Simulation summary

| formula | case | theory | remark | initial-state O 1s binding-energy shift (relative to its element's mean in the defect-free film) [eV] | initial-state O 1s binding-energy shift (relative to the same atom without the defect) [eV] |
|---|---|---|---|---|---|
| amorphous In-Ga oxide (In:Ga = 1:2) | O atom (bonded to 1 In and 2 Ga; 2.73 Å from the defect) at an O vacancy (charge +2; the missing O was bonded to 3 Ga; nearest metals Ga at 2.2 Å, Ga at 2.6 Å, Ga at 2.6 Å, Ga at 3.1 Å and Ga at 3.2 Å) | r²SCAN | not checked against measurements; a learned potential made the glass; includes a lasting rearrangement of the glass; without the cell's charged background, about 0.2 eV higher per unit of positive charge; with the core hole its sign may differ | -0.14 | -0.51 |
| amorphous In-Ga oxide (In:Ga = 2:1) | O atom (bonded to 3 In and 1 Ga; 3.75 Å from the defect) at an O vacancy holding one H (charge -1; as H on metal; the missing O was bonded to 3 In and 1 Ga; nearest metals In at 1.9 Å, Ga at 2.1 Å, In at 2.1 Å, In at 2.6 Å and In at 3.3 Å) | r²SCAN | not checked against measurements; a learned potential made the glass; the structure isn't a minimum in HSE06; it may ionize in a larger cell; metals trap two of the electrons, and in HSE06 such forms are almost never as stable as charge +1; without the cell's charged background, about 0.2 eV higher per unit of positive charge; with the core hole its sign may differ | 0.15 | -0.18 |
| amorphous Ga-Zn oxide (Ga:Zn = 1:1) | O atom (bonded to 2 Ga and 2 Zn; 3.12 Å from the defect) at an O vacancy holding two H (charge 0; as two H on metals; the missing O was bonded to 1 Ga and 2 Zn; nearest metals Ga at 1.8 Å, Zn at 2.0 Å, Zn at 2.1 Å, Zn at 2.8 Å and Zn at 3.7 Å) | r²SCAN | not checked against measurements; a learned potential made the glass; with the core hole its sign may differ | 0.04 | 0.17 |
| low-density amorphous structure of InGaZnO<sub>4</sub> at 5.53 grams per cubic centimetre | O atom (bonded to 1 In and 3 Zn; 3.91 Å from the defect) at an O vacancy holding one H (charge -1; as H on metal; the missing O was bonded to 1 Ga and 2 Zn; nearest metals Zn at 1.2 Å, Zn at 1.8 Å, Ga at 1.9 Å, Zn at 3.3 Å and Ga at 3.8 Å) | r²SCAN | not checked against measurements; a learned potential made the glass; it may ionize in a larger cell; metals trap two of the electrons, and in HSE06 such forms are almost never as stable as charge +1; without the cell's charged background, about 0.2 eV higher per unit of positive charge; with the core hole its sign may differ | -0.14 | -0.14 |